When a fluorine–tin defect pair (F_i–Sn_Hf) in monoclinic HfO2 (#14) is calculated with HSE06 (remark: Sn_Hf–F_i(+1) can rearrange into a lower defect; Sn_Hf–F_i(+1) is lower with its parts further apart; Sn_Hf–F_i can rearrange into a lower defect), the total magnetic moment in charge state +1 is 2 μ_B.